crystal & symmetry & method & resistivity times mean free path along worst axis [×10⁻¹⁶ Ω m²] \\
\hline
Ni$_2$TiSc$_2$ & Immm, orthorhombic & r2SCAN & 15.6 \\